{"formula": "alpha-quartz silica", "xc": "PET-OMat-S (machine-learned potential)", "energy relative to the Ima2 structure [meV/atom]": -0.720}